Simulation summary

Within DD-RSH-CAM, the F interstitial (F(i)) in Aurivillius-phase SrBi2Ta2O9 [Cmc2_1] (remark: this charge state isn't settled) is found to have a closest fluorine–tantalum distance, charge state -1 of 2.07 Å.